Simulation summary

compound	case	theory	remark	result
Rh(hexafluoroacetylacetonate)* → Rh(CF₃C(O)CC(CF₃)O)* + H* on Rh(100)	hfac: hexafluoroacetylacetonate	r2SCAN+rVV10//rev-vdW-DF2	this method puts whole depositions too far uphill; a bond is so stretched that an adsorbate may be little more than its pieces; a ligand is bound by another atom than usual	energy of reaction with all species adsorbed separately -0.29 eV
GeS₂ (amorphous)	reaction Ge-S + H2 → Ge-H + H-S of one molecule with one Ge-S bond, single 2.25 Å bond picked for low TS energy, attacked Ge 4-fold coordinated by S, leaving S 2-fold coordinated by Ge, bond angle at that S 104°	rev-vdW-DF2 on r2SCAN+rVV10 geometries	the same calculation in r2SCAN+rVV10 missed its lab check on reaction energies; a learned potential made the glass; other bonds change too; includes a lasting rearrangement of the glass	ΔE_rxn (vs. free molecule + empty glass, negative = favourable) -0.05 eV
the reaction cyclo[CH(Si)CHCHCHCH]* → (Cp)* + Si* on Si-terminated Mo5Si3(110)	-	rev-vdW-DF2	not checked against measurements	energy of reaction with all species adsorbed separately 0.48 eV
hydroxylated monoclinic HfO₂(001), with 7.6 bridging OH per nm²	reaction O-H* + O-SiH(NMe2)2* → (O)2SiH(NMe2)* + HNMe2 (later ligand exchange; following O-H* + SiH(NMe2)3 → O-SiH(NMe2)2* + HNMe2; the grafted Si is bonded to one O of the surface), 1.06 nm² supercell	HSE06-D3(BJ)//r2SCAN+rVV10	not checked against measurements	energy of reaction including desorption of the gaseous product 0.99 eV; ΔE_rxn to the separated products at the best site found 0.09 eV